| crystal | symmetry | theory | ω_p [eV] | root mean square (RMS) electron velocity on the Fermi surface [×10⁵ m/s] | ρ_0 × λ [×10⁻¹⁶ Ω m²] | minimum unscreened plasma frequency [eV] | largest principal value of ω_p [eV] | ρλ along the most favorable axis [×10⁻¹⁶ Ω m²] |
|---|---|---|---|---|---|---|---|---|
| Fe1 N2 Zr4 | Cmcm | DFT-r2SCAN | 2.03 | 2.43 | 30.8 | 0.99 | 2.74 | 17.9 |